DFT results

r²SCAN gives Fe on In's site in InAlP2 in P-4m2 a nearest-neighbour Fe–P distance, charge state 0 of 2.37 Å, an off-centre displacement of the Fe atom at charge 0 of 0.01 Å, a nearest-neighbour Fe–P distance, charge state -1 of 2.36 Å and an off-centre displacement of the Fe atom at charge -1 of 0.01 Å.
HSE06 predicts that interstitial Fe in GaAl3P4 in P-43m (an ordered alloy) has a nearest-neighbour Fe–P distance, charge state +2 of 2.36 Å and a nearest-neighbour Fe–P distance, charge state +1 of 2.37 Å.